compound & system & theory & remark & log10 of the net rate per site in s⁻¹, ignoring competing reactions (150 °C) & log10 of the net rate per site in s⁻¹, ignoring competing reactions (250 °C) & log10 of the net rate per site in s⁻¹, ignoring competing reactions (350 °C) \\
\hline
amorphous SiO$_{2}$ with 4.1 OH/nm² & reaction O-H* + Ru(cymene)(chd) → O-Ru(chd)(cymene·H)* (Ru(cymene)(chd) = (1,3-cyclohexadiene)(p-cymene)ruthenium) at a full inhibitor layer of (dimethylamino)trimethylsilane (bound by SiMe3(NMe2) + H* → SiC3H9* + C2H7N; 2.8 per nm²), less one molecule per cell,, 1.45 nm² slab cell, gas phase at 10 Pa & transition-state theory on r2SCAN+rVV10 & not checked against measurements; one patch of a glass that a learned potential made; the product can fall back, so it assumes a further step that takes 1 s; the slab has a lower form; with estimated vibrations & -22.0 & -20.9 & -20.2 \\